Simulation summary

symmetry alone (an inversion centre) run on trigonal Ca2PtInGaAs3 (P-3m1) finished: mean spin splitting at the Fermi level in r2SCAN = 0.000 meV
r2SCAN0 run on tetragonal CsYHf2O6 (P-4) finished: computed band gap = 5.60 eV
r2SCAN+rVV10 run on GaAl4As5 (P3m1) finished: shear modulus = 45 GPa, Young's modulus = 112 GPa
Boltzmann equation in r2SCAN run on EuTa2WS6 (Amm2), temperature: 300 finished: mean width of the phonons, as a share of their frequency, in r2SCAN at 300 K = 0.5 %, share of the lattice thermal conductivity that is tunnelling between modes at 300 K by the Boltzmann equation in r2SCAN = 1.25 %